Formula  Space group  System  Theory  Remark  Result
bare RuO2(110)  -  ordered monolayer of the phosphonic acid C8H19O3P (R-PO(OH)2 → RPO3H* + H*, R = octyl, H* on a surface anion), 2.55 molecules per nm², 1 per cell  optB88-vdW on rev-vdW-DF2 geometries  this kind of calculation missed its lab check; r2SCAN+rVV10's magnetism here may be an artefact; such changes were mostly too negative; noisy by about 0.05 eV; without spin, though the layer may be magnetic  coating-induced work function change -0.70 eV
extra O atom at an interstitial site near the amorphous ZrO2/amorphous Al2O3 interface  -  5.3 Å into the amorphous ZrO2 from interface 1, bonded to 3 Zr at charge +2, bonded to 3 Zr at charge -2  HSE06 hybrid DFT  one site in one model; its depth differs with its charge; this method missed its lab check  A_iso(17O) of the atom with the highest spin population, q = +1 -55.6 MHz
zinc-blende SiGe  -  Mn_Si defect, an ordered alloy, charge 0, spin 3/2, about C3v symmetry, nucleus: Ge with 4 Si at 2.40 to 2.41 Å, 6.05 Å from the atom with the most spin, mean of 6 alike  HSE06 hybrid DFT  may be spin-contaminated; sensitive to the k-mesh; the isotropic part lacks core polarization  a_iso(⁷³Ge) 0.71 MHz; ⁷³Ge dipolar hyperfine constant T (A∥ = a_iso + 2T) 0.54 MHz
bare α-MoO3(010)  -  recoil ejection of O from the surface, kick along the outward normal to the O atom, which has 2 O-Mo bonds to the surface and lies 1.95 Å below the highest atom, 1.29 nm² cell at 0 K  r2SCAN molecular dynamics  not checked against measurements; from the kinematics of one elastic head-on hit from behind, so not a sputtering threshold  kinematic minimum of the He ion energy for producing the threshold recoil 15.7 eV; kinematic minimum of the Ne ion energy for producing the threshold recoil 10.2 eV; kinematic minimum of the Ar ion energy for producing the threshold recoil 12.3 eV; kinematic minimum of the Kr ion energy for producing the threshold recoil 18.7 eV; kinematic minimum of the Xe ion energy for producing the threshold recoil 26.0 eV; critical electron-beam energy for recoil ejection 68.8 keV
alpha-Al2O3  R-3c  Hg on Al's site, charge +2, spin 1/2, about C1 symmetry, nucleus: O with 4 Al at 1.86 to 1.98 Å, 2.53 Å from the atom with the most spin  HSE06 hybrid DFT  -  isotropic part of the ¹⁷O hyperfine tensor -7.27 MHz; axial component of the ¹⁷O hyperfine tensor, (A∥ − A_iso)/2 -7.81 MHz; ¹⁷O NQCC 1.97 MHz; quadrupolar asymmetry parameter η_Q 0.60; ∫(ρ↑ − ρ↓) dV over the atom's Voronoi cell 0.044 electrons; N_s↑ − N_s↓ in the atom's PAW sphere 0.001 electrons
Ti diffusion along the coincidence interface of Ru(0001) with Ta-terminated WC-type TaN(0001)  -  matched at 16:13 surface cells, rotated by 13.9°, TaN strained by 2.2% and 2.2%  DFT (PBEsol)  the same calculation in r2SCAN missed its lab check; an idealized interface  activation energy for diffusion along [2-1-10] (including any defect formation energy) 3.96 eV; activation energy for diffusion along [01-10] (including any defect formation energy) 3.96 eV; change in diffusion activation energy from bulk to boundary (direction of lowest activation energy) -1.37 eV; Q_gb,min − Q_bulk + E_seg -1.58 eV
amorphous indium gallium zinc oxide with an atomic ratio of In:Ga:Zn = 5:1:6  -  O atom (neighbours Zn at 1.91 Å (which has 4 O), Zn at 1.97 Å (5 O), Zn at 2.05 Å (5 O), In at 2.06 Å (5 O)), defect-free, quenched sample 5, 1 eV broadening, energy scale calibrated to ZnO's measured peak  r2SCAN with half a core hole  such values missed their lab check; a learned potential made the glass  O K-edge absorption threshold (taken at a cross-section of 0.25 Mb) 531.66 eV; centroid energy of the O K-edge absorption spectrum between 528 and 548 eV 538.94 eV; O K-edge absorption peak energy (single peak) 537.8 eV
splitting of Si(CH3)(OH)2–OSi(OH)3 (a cluster mimicking low-k organosilica) at the Si–O bond by H3PO4 and H3O⁺ acting together in water  -  3 further explicit waters, etchant at 1 mol/L, its parts already together, associative path  PBE0-D3(BJ)/SMD//B3LYP-D4  this method missed its lab check  Gibbs free energy of association of the separated reactants into the reactant complex at 25 °C 2.8 kJ mol⁻¹; Gibbs energy of activation for TS1 measured from the separated reactants (Si-O formation and H transfer, 25 °C) 58.7 kJ mol⁻¹; Gibbs energy change from the separated reactants to the first intermediate (adduct) at 25 °C 45.4 kJ mol⁻¹; G_rel of the 2nd TS (H transfer, 25 °C, reference: reactants at infinite separation) 73.3 kJ mol⁻¹; relative free energy at 25 °C of the adduct formed as the second intermediate, with the sum of the isolated reactants set to zero 73.5 kJ mol⁻¹; G(TS3, Si-O breaking) − ΣG(isolated reactants) at 25 °C 81.7 kJ mol⁻¹
(100)-oriented anatase TiO2/SiO2 superlattice  -  3 and 1 cation planes in turn, stress-free, space group Pmma  r2SCAN+rVV10  not checked against measurements  average distance from Ti to its bonded neighbors 1.931 Å; shortest Ti–X bond (X = any bonded atom) 1.886 Å; ECN of Ti 5.9; largest Ti displacement magnitude u_max from ideal positions 0.07 Å; average distance from Si to its bonded neighbors 1.810 Å; shortest Si–X bond (X = any bonded atom) 1.753 Å
adsorbate-free Co (0001) facet  -  N atom (bonded to 2 N, and to Co of the surface) of intact adsorbed benzotriazole, coverage 1.19 per nm²  r2SCAN+rVV10  -  N-N bond length (min) 1.36 Å; longest N–N bond length 1.40 Å; adsorbate–surface N–Co bond length 2.09 Å; vertical offset Δz from the highest non-H atom of the pre-adsorption surface 2.1 Å
Pt(111) (clean surface)  -  ordered monolayer of the carboxylic acid C5H10O2 (R-COOH → RCOO* + ½ H2, R = butyl), 4.28 molecules per nm², 2 per cell  rev-vdW-DF2  not checked against measurements  reaction energy per molecule relative to the uncoated surface and gas-phase molecules (negative = favorable) -0.64 eV; area-normalized reaction energy with respect to the uncoated substrate and the vapor (negative values favorable) -2.7 eV/nm²; work function Φ of the uncoated substrate 5.99 eV
polar orthorhombic (Pca21) HfO2 with Gd on 6.25% of the cation sites and compensating vacancies on 1.56% of the O sites  -  (001) film at +2% biaxial strain, one quasi-random Hf30Gd2O63 cell, uniform polarization reversal through the tetragonal structure  r2SCAN+rVV10  the tetragonal structure is distorted; 4f levels left out  cell volume per cation at the saddle point 34.73 Å3; calculated band gap (at the transition state) 4.30 eV
Ho-substituted m-phase Hf0.5Zr0.5O2 (P21/c) with a Ho cation fraction of 18.8% and a compensating O-vacancy fraction of 4.69%  -  stress-free, one quasi-random Hf13Zr13Ho6O61 cell  HSE06 on r2SCAN+rVV10 geometries  not checked against measurements; the polar phase is strongly distorted; a more distorted form of the stress-free polar phase is lower  energy difference from the polar Pca2_1 phase, E − E(Pca2_1) -34.0 meV per formula unit
H loss from SiH2I2* to give SiHI2* and H* on the Si-terminated (112) facet of tetragonal-phase MoSi2 already carrying 14.5 F adatoms per nm²  -  1.24 nm² cell  rev-vdW-DF2  the layer has a lower arrangement that the search missed; the surface itself rearranges; the layer rearranges into a higher form than its reference, and a lower one may exist; may include a further rebuilding of the surface  stretched Si-H bond length in the TS geometry (bond breaking) 1.98 Å; abs(ν_imag) at the TS, rigid slab 733 cm^-1; Bader charge on the adsorbate in the transition state (net) -0.10 e; zero-point energy correction to the forward activation energy -0.07 eV
Ta2AlC  P63/mmc, hexagonal  nitrogen interstitial migration, at the highest saddle for diffusion within the (001) plane, N next to 2 Al and 1 Ta  r2SCAN meta-GGA  -  minimum N-Al distance 1.87 Å; minimum N-Ta distance 2.04 Å; distance from N to the nearest ideal Al lattice site 1.65 Å; N jump distance 2.00 Å
amorphous HfF4  -  ligand transfer F* + B(CH3)3 → CH3* + BF(CH3)2, which hands CH3 to a top Hf atom (originally bonded to 6 F), 1.39 nm² cell  ωB97M-V//r2SCAN+rVV10  not checked against measurements; one site of one small amorphous model  reactant adsorption energy before reaction (negative means binding) -0.42 eV; reaction energy from the separated reactants to the separated products 0.70 eV; ΔE_rxn (separated reactants → adsorbed products, before desorption) 0.01 eV; desorption energy of the product molecule 0.69 eV
reaction cyclo[CH(O)CHCHCHCH]* → (Cp)* + O* on Rh(111) precovered with 9.9 O per nm²  -  1.01 nm² cell  rev-vdW-DF2  not checked against measurements; the layer rearranges into a higher form than its reference, and a lower one may exist; the search may have missed a lower arrangement of the layer  reaction energy with each species adsorbed separately -0.44 eV
amorphous WO3  -  reaction W-O + H2 → W-H + H-O of one molecule with one W-O bond, lowest found in a search over such bonds  rev-vdW-DF2 on r2SCAN+rVV10 geometries  the same calculation in r2SCAN+rVV10 missed its lab check on reaction energies; a learned potential made the glass; its cells are open ones, with large voids; the search is unsure in glasses with a metal; reducing the cations instead may be far more favourable; the attacked bond doesn't fully break  energy of reaction from the separated gas molecule and glass, negative when energetically favored -0.23 eV
amorphous InGaZnO4  -  O atom (bonded to 1 In, 1 Ga and 2 Zn; 2.69 Å from the defect) at an O vacancy with one H 2.3 Å away (charge -1; as H on metal; the missing O was bonded to 1 In and 2 Ga; the metals nearest to the vacant site are Ga at 1.5 Å, Zn at 1.6 Å, Zn at 2.3 Å, Ga at 2.5 Å and Ga at 3.0 Å)  HSE06 on r2SCAN geometries  such values missed their lab check; a learned potential made the glass; metals trap two of the electrons, and in HSE06 such forms are almost never as stable as charge +1  ¹⁷O quadrupolar coupling constant C_Q -2.41 MHz
gas-phase oxidative insertion of Rh(Me-amd)(CO)2 into H2S to form RhH(Me-amd)(SH)(CO)2  -  Me-amd: N,N'-dimethylacetamidinate  PW6B95-D3(BJ)//ωB97X-D3(BJ)  the same calculation in ωB97M-V missed its lab check on activation energies  activation enthalpy at 298 K relative to the separated reactants on the singlet surface 72.4 kJ mol⁻¹
alpha-quartz SiO2  P3221  C on Si's site next to Ge on Si's site, net spin 1 μB at charge +1 and 0 μB at charge 0  DD-r2SCAN  -  ΔQ in the one-dimensional configuration coordinate diagram (+1/0) 6.38 amu^½ Å; largest atom displacement on changing charge state, +1/0 0.76 Å
the reaction SiH3CH3* → CH3* + SiH3* on Co/Si-terminated CoSi(100) precovered with 1.9 (EtCp) per nm²  -  1.56 nm² cell  optB88-vdW//rev-vdW-DF2  the same calculation in rev-vdW-DF2 missed its lab check on clean surfaces' barriers; the clean surface was searched harder than the layer; the clean surface's cell may differ in width; the clean surface's value is doubtful  ΔE_TS relative to the clean surface (gas-phase reference for both) 0.11 eV
amorphous oxide of Ga and Zn in the atomic ratio 1:1  -  12 O atoms (those within 4 Å of the defect) at an O vacancy holding one H (charge +1; as H on metal; the missing O was bonded to 3 Ga; nearest metals Ga at 1.9 Å, Ga at 2.4 Å, Ga at 2.8 Å, Zn at 2.9 Å and Zn at 3.4 Å)  r2SCAN meta-GGA  not checked against measurements; a learned potential made the glass; without the cell's charged background, about 0.2 eV higher per unit of positive charge  mean initial-state O 1s core-level shift (CLS) in binding energy vs. the same atoms without the defect 0.02 eV
4H-SiC  -  Sn_Si defect, 4H polytype, hexagonal (h) Si site, neutral  PBEsol (partly with r2SCAN force constants) + T-matrix  not checked against measurements; from a small supercell, whose images affect the defect strongly  frequency of the lowest phonon-scattering resonance, sharp or broad, determined from scattering phase shifts 4.6 THz